Calculated properties

| Crystal | System | Method | Shortest hydrogen bond (O-H···O, from the surface's H to the acceptor) [Å] | Largest change in C-O bond length on adsorption [Å] | Largest change in O-H bond length on adsorption [Å] |
|---|---|---|---|---|---|
| 1-methoxy-2-methyl-2-propanol adsorbed on α-cristobalite SiO2(101) with 4.9 single silanols per nm² | adsorbed without dissociation, 0.61/nm² | r2SCAN+rVV10 | 1.72 | 0.012 | 0.011 |